DFT results

We ran r²SCAN on an O atom (bonded to 2 In, 1 Ga and 1 Zn at 1.94 to 2.27 Å) in amorphous InGaZnO4 of low density (4.75 g/cm³) (defect-free, quenched sample 7) (remark: such values missed their lab check; a learned potential made the glass; the sign means little, as η is near 1) and found that its NQCC C_Q for ¹⁷O is 2.55 MHz and its quadrupole asymmetry parameter η is 0.94.